- magnesium orthogermanate (space group P-3m1), (0001) in-plane biaxial strain of -1%: MACE-MPA-0 (machine-learned potential) energy difference ΔE with respect to the unstrained lattice 1.562 meV atom⁻¹, mean in-plane normal stress in the tension-positive convention -2.240 GPa
- Mn2YO4 (space group R-3m): PBE+U (remark: doubtful: it includes the strain energy of another functional's geometry) energy relative to the C2/c phase 47.20 meV atom⁻¹